amorphous HfO2 with 6.7 OH/nm², Hf(NO3)4 adsorbed on a full inhibitor layer of acetic acid (bound by AcOH + OH* → C2H3O2* + H2O; 6.7 per nm²), less one molecule per cell,, surface cell area 1.19 nm², p = 10 Pa
functional: transition-state theory on rev-vdW-DF2//r²SCAN+rVV10
remark: not checked against measurements; one patch of a glass that a learned potential made; with estimated vibrations
log10 θ_mol,eq (fractional, non-reactive) at 250 °C: -4.3